Calculated properties

Bi on Nb's site in amorphous NbN, mean over sites; PBEsol on r2SCAN geometries (remark: not checked against measurements; a learned potential made the glass; sites were chosen for an easy hop of the host's atom); Em into a neighbouring V_Nb 0.73 eV
Pd_Nb substitutional defect in amorphous NbN, averaged over sites; PBEsol on r2SCAN geometries (remark: not checked against measurements; a learned potential made the glass; some hops end in hardly any well; only 2 sites gave a value; sites were chosen for an easy hop of the host's atom); Em into a neighbouring V_Nb 0.08 eV